Simulation summary

C14 Al₂Hf / DFT-PBE / formation energy per atom -0.44 eV atom⁻¹
CdMoTeO6 in P-421m / vdW-DF2 / formation energy per atom -1.74 eV atom⁻¹